ZnInGaO4 [R3m], Pb substituting for Ga (Pb_Ga); r2SCAN meta-GGA (remark: this charge state isn't settled); r_min(Pb–O), charge state q = 0: 2.16 Å; displacement of Pb from the lattice site in charge state 0: 0.06 Å
tetragonal HfO2, Pb substituting for Hf (Pb_Hf); HSE06 hybrid DFT (remark: this charge state isn't settled); r_min(Pb–O), charge state q = -3: 2.41 Å; displacement of Pb from the lattice site in charge state -3: 0.05 Å